DFT results

amorphous InGaZnO4 (cooled at 3 K/ps), Zn atom (bonded to 4 O at 1.94 to 2.06 Å), defect-free, quenched sample 3; r²SCAN with semicore states (remark: such values missed their lab check; a learned potential made the glass); nuclear quadrupole coupling constant C_Q of ⁶⁷Zn -16.9 MHz